Simulation summary

crystal; functional; compression modulus [GPa]
monoclinic Cu2SiS3; r²SCAN; 89
perovskite NdCu3Mn4O12; r²SCAN; 227